Calculated properties

r²SCAN gives N on O's site near the interface of amorphous HfO2 on amorphous InGaZn4O7 (4.0 Å into the amorphous InGaZn4O7 from interface 2, at a site bonded to 1 Ga + 2 Zn) (remark: one site in one model; includes a wider rearrangement of the stack; not converged with the cell's size; an unsure charge correction; the same calculation in HSE06 missed its lab check) a spacing of the (q/q−1) and (q+1/q) charge transition levels, U_eff = ε(q/q−1) − ε(q+1/q), at q = +4 of -0.75 eV.
r²SCAN gives V_As near the HfO2/GaAs(001) interface (Ga-terminated GaAs) (interface 1 (HfO2 on the upper cation-terminated (001) face of GaAs), 1.8 Å into GaAs, bonded to 4 Ga) (remark: one site in one model; the defect moves or rebonds away from this site; includes a wider rearrangement of the stack; not converged with the cell's size; the same calculation in HSE06 missed its lab check) a spacing of the (q/q−1) and (q+1/q) charge transition levels, U_eff = ε(q/q−1) − ε(q+1/q), at q = -2 of -1.03 eV and a spacing of the (q/q−1) and (q+1/q) charge transition levels, U_eff = ε(q/q−1) − ε(q+1/q), at q = -3 of 1.63 eV.
TASK gives near-interfacial O_i defect in an a-HfO2/a-Al2O3 stack (0.9 Å into the amorphous HfO2 from interface 1, bonded to 1 Hf + 1 O at charge +2, bonded to 2 Al + 1 Hf at charge -2) (remark: one site in one model; includes a wider rearrangement of the stack; not converged with the cell's size; the same calculation in HSE06 missed its lab check) a spacing of the (q/q−1) and (q+1/q) charge transition levels, U_eff = ε(q/q−1) − ε(q+1/q), at q = +1 of 0.21 eV.
DD-PBE0 gives a substitutional nitrogen impurity (N_O) in amorphous In-Ga-Zn-O of composition In:Ga:Zn = 3:1:2 (on the oxygen site formerly bound to zinc at 1.93 and 2.22 Å and to indium at 2.17 and 2.26 Å) (remark: a learned potential made the glass; not checked against measurements, and a related check on crystals missed; a single hole may be bound too weakly; one site in one model; includes a lasting rearrangement of the glass) an effective U of the defect of 0.07 eV.